{"compound": "CoPd2Si6", "space_group": "I4/mmm", "method": "PBE", "N(E) within ~0.2 eV of E_F [states/eV per atom]": 0.247, "Hill shear modulus [GPa]": 38.17, "aggregate Young's modulus Y (VRH) [GPa]": 104.7, "elastic stiffness coefficient c11 [GPa]": 210.2, "elastic stiffness coefficient c12 [GPa]": 71.33, "elastic stiffness coefficient c13 [GPa]": 121.2}
{"compound": "Cd3ZnTe4", "space_group": "Cmmm", "method": "PBE", "N(E) within ~0.2 eV of E_F [states/eV per atom]": 0.276}
{"compound": "eta2-AlCu", "space_group": "C2/m", "system": "-1.2% biaxial strain in the (100) plane", "method": "AM05", "N(E) within ~0.2 eV of E_F [states/eV per atom]": 0.210}
{"compound": "MoSi2-type AlAu2", "space_group": "I4/mmm", "system": "on the lattice of MnAu2", "method": "revPBE", "N(E) within ~0.2 eV of E_F [states/eV per atom]": 0.236, "average Fermi velocity [10⁵ m/s]": 11.82}
{"compound": "Hf2Zr3CN4", "space_group": "#166", "system": "+1% (0001) biaxial strain", "method": "r2SCAN", "N(E) within ~0.2 eV of E_F [states/eV per atom]": 0.311, "elastic strain energy [meV per atom]": 3.448, "half-trace of the in-plane stress tensor (compression negative) [GPa]": 4.854}
{"compound": "MgPbO2I2", "space_group": "#25", "method": "PBE+D3(BJ)", "N(E) within ~0.2 eV of E_F [states/eV per atom]": 0.465}
{"compound": "ZrVSb2Cl2", "system": "nanosheet", "method": "revPBE", "N(E) within ~0.2 eV of E_F [states/eV per atom]": 0.590}
{"compound": "NiFe", "space_group": "#166", "system": "+0.8% (0001) biaxial strain", "experiment": "unstrained Fe0.5Ni0.5 (alloy, Fm-3m): ordered moment = 2.6 μB (for Fe, neutron diffraction and magnetometry)", "method": "PBE", "N(E) within ~0.2 eV of E_F [states/eV per atom]": 0.946, "average Fermi velocity [10⁵ m/s]": 3.345, "spin polarization P close to the Fermi level [%]": -64.82, "maximum site-projected spin moment [μ_B]": 2.587, "half-trace of the in-plane stress tensor (compression negative) [GPa]": 2.752}